DFT results

| Crystal | Space group | Functional | Volume [Å³ per atom] |
|---|---|---|---|
| In4SbSe3 | I4/mmm | r2SCAN+rVV10 | 25.4 |